Simulation summary

compound	space group	functional	remark	maximum zone-center phonon frequency (no LO-TO splitting) [cm^-1]
Al2SbP	R-3m	GGA-PBEsol	without LO-TO splitting	309